Computed values

Crystal	Symmetry	Functional	Result
ZnBeSi₂N₄	Pc	DD-RSH-CAM with spin-orbit coupling	computed energy by which the lowest direct gap exceeds the band gap with the DD-RSH-CAM functional 0.13 eV
Zn₂GaPN₄	I-4	a search for surface states (r2SCAN)	computed in-gap extent of unoccupied surface states below the bulk CBM 0.37 eV; computed extent of occupied surface states into the band gap 0.91 eV; computed total in-gap energy width of surface states 1.28 eV